PBEsol on HSE06 geometries predicts that the Sc–S complex (Sc_Hf–S_O) in monoclinic HfO2 (charge 0, spin 1/2, on the O site with 3 Hf at a mean 2.08 Å, about C1 symmetry, nucleus: O with 3 Hf at 2.08 to 2.15 Å, 2.99 Å from the atom with the most spin) (remark: this charge is never the stable one) has an isotropic hyperfine parameter a for ¹⁷O of -5.57 MHz, an anisotropic ¹⁷O hyperfine coupling constant b (A∥ = a + 2b) of -4.49 MHz, a nuclear quadrupole coupling constant of ¹⁷O of 1.53 MHz and a net spin within the atom's Voronoi cell of 0.032 electrons.
DD-PBE0 on HSE06 geometries gives Re replacing Al in alpha-Al2O3 (R-3c) (charge +1, spin 3/2, about C3 symmetry, nucleus: O with 4 Al at 1.82 to 1.98 Å, 3.85 Å from the atom with the most spin, mean of 3 alike) an isotropic hyperfine parameter a for ¹⁷O of -1.09 MHz, an anisotropic ¹⁷O hyperfine coupling constant b (A∥ = a + 2b) of -0.32 MHz, a nuclear quadrupole coupling constant of ¹⁷O of 2.29 MHz and a net spin within the atom's Voronoi cell of 0.003 electrons.